Computed values

## Bi2O2ClBr, freestanding sheet, under -2% of biaxial strain in its plane
WC results
computed largest spacing between adjacent energy levels near the Fermi level: 2.650 eV
computed gap between the highest occupied and lowest unoccupied levels: 2.650 eV

## Rh4ScLa2Si3 in C222, no. 21, Ag_Rh (site 2 of 3), 1 in 12
r2SCAN+SOC results
D(E) averaged from about 0.4 eV below to about 0.4 eV above EF: 0.592 states/eV per atom

## TaZrSi in P4/nmm, no. 129, neutral V_Ta, 24-atom cell, from the pure elements
PET-OMat-S (machine-learned potential) results
defect formation enthalpy ΔHf: 1.91 eV

## AlRu6Zr5 in Immm, no. 71
DFT (LDA) results
D(E) averaged from about 0.4 eV below to about 0.4 eV above EF: 0.310 states/eV per atom

## Cd2Mg2S3Se in Cm, no. 8, (010) facet, 6.2 Å film
sX-LDA results
E_vac − E_VBM: 6.64 eV

## InGaAl4Sb6 in Pm, Tl substituting for In, 1 in 4
HISS results
computed largest spacing between adjacent energy levels near the Fermi level: 1.510 eV
computed gap between the highest occupied and lowest unoccupied levels: 1.510 eV

## Na6AsBi in P-6m2, no. 187
DFT (PBEsol) results
stiffness matrix element C44: 8.14 GPa
Poisson's ratio (Voigt–Reuss–Hill average): 0.264
polycrystalline longitudinal sound velocity: 3.356 km/s
transverse elastic wave velocity in the polycrystal: 1.899 km/s
ΘD (elastic): 207.9 K

## Zr2Cu3Ga in Fmmm
AM05 results
D(E) averaged from about 0.4 eV below to about 0.4 eV above EF: 0.705 states/eV per atom